We ran BEEF-vdW on the (100) surface of PdAu3In2 [C2/m] (5.9 Å film) (remark: doubtful: it includes the strain energy of another functional's geometry) and found that its surface energy per unit area is 0.69 J m⁻².
We ran r2SCAN on the (11-20) surface plane of AgCu₆ [R-3, rhombohedral] (3.4 Å thick) and found that its surface energy per unit area is 1.60 J m⁻².
When the (010) surface plane of Bi₅Sb₇ [Cm, monoclinic] (19.9 Å thick) is calculated with PBEsol+D3(BJ) (remark: doubtful: it includes the strain energy of another functional's geometry), the surface energy per unit area is 0.83 J m⁻².
We ran r2SCAN on the (001) surface of YbAuIn2 [Cmcm] (11.3 Å film) (remark: doubtful: it includes the strain energy of another functional's geometry) and found that its surface energy per unit area is 1.03 J m⁻².
When the (001) surface plane of orthorhombic antiperovskite Sr₃SiO (7.0 Å thick) is calculated with HSE06, the surface energy per unit area is 0.56 J m⁻².
We ran WC on the (010) surface plane of NiCu₂Al₂ [Cm, monoclinic] (3.5 Å thick) (remark: doubtful: it includes the strain energy of another functional's geometry) and found that its surface energy per unit area is 2.02 J m⁻².
We ran LDA on the (100) surface of RhPd3 [I4/mmm] (3.9 Å film) (remark: doubtful: it includes the strain energy of another functional's geometry) and found that its surface energy per unit area is 2.41 J m⁻².
When the (100) surface plane of Cr₂As [P4/nmm, tetragonal] (7.0 Å thick) is calculated with MS0 (remark: doubtful: it includes the strain energy of another functional's geometry), the surface energy per unit area is 1.54 J m⁻².
We ran r2SCAN on the (110) surface plane of RhPdZnAl [P4mm, tetragonal] (8.5 Å thick) and found that its surface energy per unit area is 1.67 J m⁻².
We ran HISS+SOC on the (110) surface plane of TiIrCuAl [F-43m, cubic] (6.4 Å thick) (remark: doubtful: it includes the strain energy of another functional's geometry) and found that its surface energy per unit area is 2.00 J m⁻².
When the (11-20) surface of MgHfAs2 [R-3m] (9.5 Å film) is calculated with r²SCAN+D3(BJ), the surface energy per unit area is 1.47 J m⁻².
We ran HSEsol on the (010) surface plane of Ca₂Ga₃Al [Cm, monoclinic] (6.7 Å thick) (remark: doubtful: it includes the strain energy of another functional's geometry) and found that its surface energy per unit area is 1.01 J m⁻².
When the (100) surface plane of TiV₅ [Cmmm, orthorhombic] (8.6 Å thick) is calculated with HSE06 (remark: doubtful: it includes the strain energy of another functional's geometry), the surface energy per unit area is 2.40 J m⁻².
We ran HISS on the (110) surface plane of V₃Cr₅ [P4/mmm, tetragonal] (6.1 Å thick) (remark: doubtful: it includes the strain energy of another functional's geometry) and found that its surface energy per unit area is 3.73 J m⁻².
When the (001) surface plane of UAsS [P4/nmm, tetragonal] (7.9 Å thick) is calculated with SevenNet-0 (machine-learned potential), the surface energy per unit area is 0.53 J m⁻².
When the (11-20) surface plane of CuGeAsS [R3m, rhombohedral] (9.6 Å thick) is calculated with r²SCAN-L (remark: doubtful: it includes the strain energy of another functional's geometry), the surface energy per unit area is 0.58 J m⁻².
When the (110) surface plane of ScSeS [C2/m, monoclinic] (14.5 Å thick) is calculated with r2SCAN, the surface energy per unit area is 0.81 J m⁻².
When the (010) surface plane of LaCoC [P2₁/c, monoclinic] (9.3 Å thick) is calculated with r2SCAN, the surface energy per unit area is 1.31 J m⁻².
We ran HSE06 on the (100) surface plane of Ba₂MgB₂S₆ [C2/m, monoclinic] (14.9 Å thick) and found that its surface energy per unit area is 0.41 J m⁻².
We ran r²SCAN+D4 on the (110) surface plane of tetragonal MgF₂ (13.1 Å thick) and found that its surface energy per unit area is 0.85 J m⁻².
When the (010) surface plane of Ta₅Ru [Cmmm, orthorhombic] (6.8 Å thick) is calculated with PBEsol, the surface energy per unit area is 2.98 J m⁻².
We ran r2SCAN on the (110) surface plane of GeSiC [I4₁md, tetragonal] (14.2 Å thick) and found that its surface energy per unit area is 1.43 J m⁻².
When the (110) surface plane of SrPbSe₂ [P4/mmm, tetragonal] (18.4 Å thick) is calculated with WC (remark: doubtful: it includes the strain energy of another functional's geometry), the surface energy per unit area is 0.20 J m⁻².
When the (010) surface plane of Ga₃AlP₃As [Pmm2, orthorhombic] (9.7 Å thick) is calculated with HSE06, the surface energy per unit area is 0.84 J m⁻².
When the (001) surface plane of NiSiO₃ [C2/c, monoclinic] (4.9 Å thick) is calculated with PBEsol (remark: doubtful: the cells may differ in a second way, such as a distortion that only some of them made, so their differences needn't come from the stated change), the surface energy per unit area is 1.04 J m⁻².
We ran mBEEF on the (101) surface plane of PdAg₄Zn₅ [P4/mmm, tetragonal] (9.1 Å thick) (remark: doubtful: it includes the strain energy of another functional's geometry) and found that its surface energy per unit area is 1.04 J m⁻².
When the (110) surface of Tl2TeCl2Br4 [C2/m] (11.9 Å film) is calculated with WC (remark: doubtful: it includes the strain energy of another functional's geometry), the surface energy per unit area is 0.01 J m⁻².
We ran vdW-DF2 on the (110) surface plane of Sr₂PtH₆ [Cmce, orthorhombic] (10.3 Å thick) (remark: doubtful: it includes the strain energy of another functional's geometry) and found that its surface energy per unit area is 0.62 J m⁻².
We ran HSE06 on the (100) surface plane of CuIn [I4/m, tetragonal] (9.4 Å thick) (remark: doubtful: it includes the strain energy of another functional's geometry) and found that its surface energy per unit area is 0.81 J m⁻².
When the (001) surface plane of NbPt₈ [I4/mmm, tetragonal] (3.9 Å thick) is calculated with PBEsol, the surface energy per unit area is 2.43 J m⁻².
When the (11-20) surface plane of Ge₃Si₂C [P3m1, trigonal] (5.5 Å thick) is calculated with PET-MAD-S 1.6 (machine-learned potential), the surface energy per unit area is 0.68 J m⁻².
When the (010) surface plane of Hg₃Se₂Te [Cc, monoclinic] (20.0 Å thick) is calculated with HSE06 (remark: doubtful: it includes the strain energy of another functional's geometry), the surface energy per unit area is 0.11 J m⁻².